## In2TiMoO6 [P4/mmm], on the lattice of Li2TiMoO6
PBE results
average nearest-neighbor distance: 2.064 angstrom
average distance from the In site to its 4 nearest neighbors: 2.621 angstrom

## Zn2Sn2C3 [R3m], keeping the Cd2Sn2C3 lattice
PBEsol results
average nearest-neighbor distance: 2.194 angstrom
mean radius of the first coordination shell around the zinc site: 2.322 angstrom

## LaCo2Si [R-3m], keeping the LaPt2Si lattice
PBEsol results
average nearest-neighbor distance: 2.547 angstrom
average distance from the Co site to its 6 nearest neighbors: 2.458 angstrom

## GeBi2Se2Te2, free-standing 2D crystal, +2% in-plane uniaxial strain perpendicular to the shortest lattice vector, other dimensions fixed
PBE results
average nearest-neighbor distance: 2.955 angstrom
out-of-plane distance between the outermost atoms: 10.73 angstrom
d_min(Se–first shell): 2.904 angstrom
maximum distance from Se to its first-shell neighbors: 3.301 angstrom

## Cd4ZnSeS4 [Cm], +2.4% uniaxial strain along [010], other dimensions held
PBEsol results
average nearest-neighbor distance: 2.471 angstrom
d_min(Se–first shell): 2.620 angstrom
maximum distance from Se to its first-shell neighbors: 2.631 angstrom

## ordered Sn0.125Si0.875 [Amm2], keeping the GeSi7 lattice
PBEsol results
average nearest-neighbor distance: 2.333 angstrom
average distance from the Sn site to its 4 nearest neighbors: 2.472 angstrom

## zircon (ZrSiO4), +1.5% equibiaxial strain in (100), other strain components zero
r2SCAN results
average nearest-neighbor distance: 1.721 angstrom
d_min(O–first shell): 1.637 angstrom
maximum distance from O to its first-shell neighbors: 1.638 angstrom

## BiSbSe3, free-standing 2D crystal, ε_xx = +2%, other strain components zero, x ∥ shortest lattice vector
PBE results
average nearest-neighbor distance: 2.884 angstrom
out-of-plane distance between the outermost atoms: 6.902 angstrom
d_min(Bi–first shell): 2.870 angstrom
maximum distance from Bi to its first-shell neighbors: 3.109 angstrom